PBEsol ΔSCF on HSE06 geometries gives an O atom (bonded to 1 H at 0.99 Å and 2 In at 2.08 to 2.14 Å; bonded to the added H; 1.0 Å into the amorphous InGaZnO4 from the interface) at a Ga vacancy with added 2 H (charge -1; 2.4 Å into the amorphous InGaZnO4 from the interface) in a stack of amorphous SiO2 on amorphous InGaZnO4 (remark: atoms' shifts narrowly missed their lab check; one small model of the interface; includes a wider rearrangement of the stack; atoms move off their sites) an O 1s binding energy shift with respect to the same atom without the defect of 0.80 eV, an O 1s chemical shift due to initial-state effects, relative to the same atom in the defect-free system of 0.25 eV and a screening part of the defect-induced O 1s core-level shift (same atom, with vs. without the defect) of 0.55 eV.

LAK ΔSCF on r²SCAN geometries predicts that an added O atom (bonded to 6 Ti at 2.18 to 2.21 Å; 4.2 Å into the electrode from the electrode's outer plane) at O on N's site (4.2 Å into the electrode from the electrode's outer plane) in a stack of TiN(001)/HfO2(010)/TiN(001) heterostructure with HfO2 in the monoclinic phase (remark: atoms' shifts narrowly missed their lab check; one small model of the interface; the stack has a lower, rebuilt form; the shift's zero is unsure by a few tenths of an eV; includes this model's interface dipole) has an O 1s core-level shift relative to the mean binding energy 3 to 5.5 Å from the metal in defect-free monoclinic HfO2(010) of -0.03 eV.

LAK ΔSCF on r²SCAN geometries gives an O atom (neighbours Ga at 1.88 Å (which has 4 O), Zn at 2.00 Å (4 O), In at 2.21 Å (6 O), Zn at 2.35 Å (4 O)) in amorphous In-Ga-Zn oxide (In:Ga:Zn = 1:1:4) (defect-free, quenched sample 6) (remark: not checked against measurements; a learned potential made the glass) a ΔEB(O 1s) with respect to the pristine-film O average of 0.37 eV.

PBEsol ΔSCF on HSE06 geometries gives an O atom (bonded to 1 H at 0.96 Å and 2 Hf at 2.13 to 2.18 Å; bonded to the added H; 2.3 Å into the amorphous HfO2 from the interface) at an O vacancy with added H (charge +1; 1.7 Å into the amorphous HfO2 from the interface) in a stack of HfO2 layer on the (001) surface of silicon (remark: atoms' shifts narrowly missed their lab check; one small model of the interface; atoms move off their sites; the passivant doesn't stay bonded at the defect) an O 1s binding energy shift with respect to the same atom without the defect of 2.20 eV, an O 1s chemical shift due to initial-state effects, relative to the same atom in the defect-free system of 1.51 eV and a screening part of the defect-induced O 1s core-level shift (same atom, with vs. without the defect) of 0.69 eV.